Computed values

With transition-state theory on CCSD(T)//PBE0-D3(BJ), we obtain for the gas-phase reaction SiMe3(OMe) + HF → SiMe3F + MeOH (remark: not checked against measurements; the barrier from the reactants' complex may be much higher) a log10 of the reaction frequency per molecule (s⁻¹) in 100 Pa of co-reactant at 200 °C of -6.3, a log10 of the reaction frequency per molecule (s⁻¹) in 100 Pa of co-reactant at 300 °C of -4.8 and a log10 of the reaction frequency per molecule (s⁻¹) in 100 Pa of co-reactant at 400 °C of -3.8.
With transition-state theory on CCSD(T)//PBE0-D3(BJ), we obtain for the gas-phase reaction TiCl4 + HF → TiFCl3 + HCl (remark: not checked against measurements; the barrier from the reactants' complex may be much higher) a log10 of the reaction frequency per molecule (s⁻¹) in 100 Pa of co-reactant at 200 °C of -1.1, a log10 of the reaction frequency per molecule (s⁻¹) in 100 Pa of co-reactant at 300 °C of -0.3 and a log10 of the reaction frequency per molecule (s⁻¹) in 100 Pa of co-reactant at 400 °C of 0.3.
Calculations on the gas-phase reaction Y(dmap)3 + H2O → Y(OH)(dmap)2 + Hdmap (dmap: 1-dimethylamino-2-propoxo) with transition-state theory on ωB97M-V//PBE0-D3(BJ) (remark: not checked against measurements; the saddle lies below the separated products; the reactants first form a complex; the barrier from the reactants' complex may be much higher) yield a log10 of the reaction frequency per molecule (s⁻¹) in 100 Pa of co-reactant at 200 °C of 5.0, a log10 of the reaction frequency per molecule (s⁻¹) in 100 Pa of co-reactant at 300 °C of 5.9 and a log10 of the reaction frequency per molecule (s⁻¹) in 100 Pa of co-reactant at 400 °C of 6.0.
Calculations on the gas-phase reaction PtMe2(cod) + HF → PtMeF(cod) + CH4 (cod: 1,5-cyclooctadiene) with transition-state theory on CCSD(T)//PBE0-D3(BJ) (remark: not checked against measurements; the barrier from the reactants' complex may be much higher) yield a log10 of the reaction frequency per molecule (s⁻¹) in 100 Pa of co-reactant at 200 °C of -7.8, a log10 of the reaction frequency per molecule (s⁻¹) in 100 Pa of co-reactant at 300 °C of -6.0 and a log10 of the reaction frequency per molecule (s⁻¹) in 100 Pa of co-reactant at 400 °C of -4.7.
Calculations on the gas-phase reaction WCl5 + H2O → WCl4(OH) + HCl with transition-state theory on ωB97M(2)//PBE0-D3(BJ) (remark: not checked against measurements; spin-orbit coupling is treated only roughly; the barrier from the reactants' complex may be much higher) yield a log10 of the reaction frequency per molecule (s⁻¹) in 100 Pa of co-reactant at 200 °C of 1.5, a log10 of the reaction frequency per molecule (s⁻¹) in 100 Pa of co-reactant at 300 °C of 1.7 and a log10 of the reaction frequency per molecule (s⁻¹) in 100 Pa of co-reactant at 400 °C of 1.9.
With transition-state theory on ωB97M-V//PBE0-D3(BJ), we obtain for the gas-phase reaction Mo(NtBu)2(NMe2)2 + HF → Mo(NtBu)2F(NMe2) + HNMe2 (remark: not checked against measurements; the reactants first form a complex; the barrier from the reactants' complex may be much higher) a log10 of the reaction frequency per molecule (s⁻¹) in 100 Pa of co-reactant at 200 °C of 4.7, a log10 of the reaction frequency per molecule (s⁻¹) in 100 Pa of co-reactant at 300 °C of 4.3 and a log10 of the reaction frequency per molecule (s⁻¹) in 100 Pa of co-reactant at 400 °C of 4.0.
With transition-state theory on ωB97M(2)//PBE0-D3(BJ), we obtain for the gas-phase reaction RuF5 + SiH4 → RuHF4 + SiH3F (remark: not checked against measurements; the reactants first form a complex; oxidative addition wasn't searched) a log10 of the reaction frequency per molecule (s⁻¹) in 100 Pa of co-reactant at 300 °C of 6.7 and a log10 of the reaction frequency per molecule (s⁻¹) in 100 Pa of co-reactant at 400 °C of 6.1.
With transition-state theory on r2SCAN-D4//PBE0-D3(BJ), we obtain for the gas-phase reaction Ti(NMe2)4 + NH3 → Ti(NH2)(NMe2)3 + HNMe2 (remark: not checked against measurements; the barrier from the reactants' complex may be much higher) a log10 of the reaction frequency per molecule (s⁻¹) in 100 Pa of co-reactant at 200 °C of -3.1, a log10 of the reaction frequency per molecule (s⁻¹) in 100 Pa of co-reactant at 300 °C of -2.0 and a log10 of the reaction frequency per molecule (s⁻¹) in 100 Pa of co-reactant at 400 °C of -1.3.
With transition-state theory on ωB97M-V//PBE0-D3(BJ), we obtain for the gas-phase reaction TeEt2 + HF → TeEtF + C2H6 (remark: not checked against measurements; the barrier from the reactants' complex may be much higher) a log10 of the reaction frequency per molecule (s⁻¹) in 100 Pa of co-reactant at 200 °C of -20.2, a log10 of the reaction frequency per molecule (s⁻¹) in 100 Pa of co-reactant at 300 °C of -16.1 and a log10 of the reaction frequency per molecule (s⁻¹) in 100 Pa of co-reactant at 400 °C of -13.2.
Calculations on the gas-phase reaction ZrCp(NMe2)3 + H2O → Zr(NMe2)3(OH) + CpH with transition-state theory on ωB97M-V//PBE0-D3(BJ) (remark: not checked against measurements; the barrier from the reactants' complex may be much higher) yield a log10 of the reaction frequency per molecule (s⁻¹) in 100 Pa of co-reactant at 200 °C of -6.6, a log10 of the reaction frequency per molecule (s⁻¹) in 100 Pa of co-reactant at 300 °C of -5.0 and a log10 of the reaction frequency per molecule (s⁻¹) in 100 Pa of co-reactant at 400 °C of -3.9.
With transition-state theory on r2SCAN-D4//PBE0-D3(BJ), we obtain for the gas-phase reaction B(OiPr)3 + HF → BF(OiPr)2 + iPrOH (remark: not checked against measurements; the barrier from the reactants' complex may be much higher) a log10 of the reaction frequency per molecule (s⁻¹) in 100 Pa of co-reactant at 200 °C of -3.3, a log10 of the reaction frequency per molecule (s⁻¹) in 100 Pa of co-reactant at 300 °C of -2.3 and a log10 of the reaction frequency per molecule (s⁻¹) in 100 Pa of co-reactant at 400 °C of -1.5.
Calculations on the gas-phase reaction Ni(Me-amd)2 + H2O → Ni(OH)(Me-amd) + HMe-amd (Me-amd: N,N'-dimethylacetamidinato) with transition-state theory on ωB97M(2)//PBE0-D3(BJ) (remark: not checked against measurements; the saddle lies below the separated products; far from the other functionals; the products need a change of spin; the barrier from the reactants' complex may be much higher) yield a log10 of the reaction frequency per molecule (s⁻¹) in 100 Pa of co-reactant at 200 °C of -4.0, a log10 of the reaction frequency per molecule (s⁻¹) in 100 Pa of co-reactant at 300 °C of -2.7 and a log10 of the reaction frequency per molecule (s⁻¹) in 100 Pa of co-reactant at 400 °C of -1.8.